| compound | system | theory | remark | log10 of the net rate per site in s⁻¹ at 150 °C, ignoring competing reactions | log10 of the net rate per site in s⁻¹ at 250 °C, ignoring competing reactions | log10 of the net rate per site in s⁻¹ at 350 °C, ignoring competing reactions | log10 of the net rate per site in s⁻¹ at 450 °C, ignoring competing reactions |
|---|---|---|---|---|---|---|---|
| (0001) surface of β-Si3N4 bearing 6.0 Si-H bonds and 6.0 NH groups per square nanometer | reaction Si-H* + Ru(EtCp)2 → Si-Ru(EtCp)* + EtCpH (Ru(EtCp)2 = bis(ethylcyclopentadienyl)ruthenium), in-plane cell area 1.50 nm², pressure of the gas 10 Pa | transition-state theory on r2SCAN+rVV10 | this method missed its lab check on sticking probabilities | -24.4 | -19.9 | -16.8 | -14.6 |